At the HSE06 level, P on Ge's site next to a vacancy of Ge in diamond-cubic Ge [Fd-3m] (at the measured lattice, charge -2, spin 1/2, about Cs symmetry, nucleus: Ge with 4 Ge at 2.46 to 2.51 Å, 4.43 Å from the atom with the most spin, mean of 2 alike) (remark: probably depends on the cell's size; sensitive to the k-mesh; the isotropic part lacks core polarization) shows an isotropic component of the germanium-73 hyperfine tensor of -7.46 MHz and a ⁷³Ge axial hyperfine parameter b (defined by A∥ = a + 2b) of -0.86 MHz.